Within PET-MAD (a learned potential), a Σ3 twist (110) grain boundary in Mo with S for its roomy atom and S for its tight atom, in a 2-fold cell is found to have a segregation energy per defect of -0.891 eV, a boundary energy of -0.0242 J/m² and an excess volume of 0.642 Å.